Au8 Hf1 Sc1 Zn2 (No. 2); r2SCAN; mean Sc–neighbor distance (10 nearest neighbors): 2.885 Å